DFT results

Crystal; Symmetry; System; Theory; Remark; Result
amorphous In-Ga oxide (In:Ga = 1:1); -; "In atom (neighbours O at 2.04, 2.11, 2.18, 2.28 and 2.39 Å; H at 1.95 Å; nearest metal Ga at 2.95 Å; 1.95 Å from the defect) at interstitial H (charge 0; as H on metal; nearest metals In at 1.9 Å, Ga at 2.3 Å, In at 2.5 Å, Ga at 2.9 Å and In at 3.1 Å)"; HSE06 on r2SCAN geometries; "a learned potential made the glass; the structure isn't a minimum in HSE06; this method's Ga and In couplings were 30 to 70% too small in two measured radicals; the isotropic part lacks core polarization; this form is never the stable one in HSE06"; "A_iso(¹¹⁵In) -412 MHz; smallest-magnitude principal value of the ¹¹⁵In hyperfine tensor -333 MHz; intermediate-magnitude principal value of the ¹¹⁵In hyperfine tensor -449 MHz; A_max(¹¹⁵In) (hyperfine principal value of largest magnitude) -455 MHz"
rhombohedral LiTaO₃; R3c; LiNbO₃-type, uniaxial compression along [0001], other stress components relaxed; r2SCAN; -; "d(Ta–O) of the most stretched bond at compressive strain ε_c = 10% 2.020 angstrom; d(Ta–O) of the most stretched bond at compressive strain ε_c = 12% 2.015 angstrom"
gaseous TeBr4⁻; -; doublet, anion of: tellurium tetrabromide; ωB97X-D3(BJ); -; "zero-point vibrational energy 0.071 eV; lowest normal-mode frequency (harmonic) 24 cm^-1; maximum harmonic vibrational wavenumber 209 cm^-1"
N_O defect in a-In-Zn-O (In/Zn = 5/1); -; O site with d(O–Zn) = 1.93 Å and d(O–In) = 2.10, 2.14 Å in the defect-free cell; HSE06; "a learned potential made the glass; not checked against measurements, and a related check on crystals missed; one site in one model"; "energy of reaction of ½N₂ with the oxygen vacancy of charge 0 to give a filled site of charge -1 (Fermi level at the bottom of the conduction band, negative if energetically favourable) 1.31 eV; energy of reaction of ½N₂ with the oxygen vacancy of charge +2 to give a filled site of charge -1 (Fermi level at the bottom of the conduction band, negative if energetically favourable) 2.75 eV"
cubic Nb; Im-3m; C hopping between interstitial positions, p(CH₄) = p(H₂) = 1 bar, assuming a dilute solution and no compound formation; PBEsol + harmonic transition-state theory on rescaled r2SCAN geometries and vibrations; "the same calculation in r2SCAN missed its lab check on diffusivities; beyond the dilute limit, so only a formal value"; "log₁₀[Φ/(atoms m⁻¹ s⁻¹)] at 100 °C 7.5; log₁₀[Φ/(atoms m⁻¹ s⁻¹)] at 400 °C 16.6; log₁₀[Φ/(atoms m⁻¹ s⁻¹)] at 800 °C 21.0"
amorphous HfO2 with 6.7 OH per nm²; -; reaction O-H* + SiH3Me → O-SiH2Me* + H2 (SiH3Me = methylsilane), 1.19 nm² cell; HSE06-D3(BJ)//r2SCAN+rVV10; "r2SCAN+rVV10 missed its lab check on barriers; one patch of a glass that a learned potential made; other bonds change too"; "ΔE‡ (from the adsorbed state) 0.93 eV; apparent barrier (transition state vs. separated reactants) 0.20 eV"
bare Cu(111) surface; -; "Cl atom (in Cl3MoO; bonded to Mo) of reacted MoOCl4 (split into Cl3MoO (on Cu) and Cl (on Cu)), areal coverage of 1.14 per square nanometer"; r2SCAN on r2SCAN+rVV10 geometries; other products may be lower; ground-state partial charge on Cl from Bader analysis -0.51 e
bare W(110) surface; -; "surface W atom (bonded to 10 W, and to 2 C of the adsorbate; 0.1 Å above the adsorbate-free surface's top heavy atom; one of 3 alike) beside the adsorbed product of the step aniline → NHPh* + H* (aniline dissociates at a bond to H), areal coverage of 0.88 per square nanometer"; r2SCAN+rVV10; the product may have lower forms; "lower end of the W–W bond-length range 2.73 angstrom; max. W-W bond distance 3.19 angstrom; d_min(W_surf–C_ads) 2.25 angstrom; longest W–C(ads) bond length 2.49 angstrom"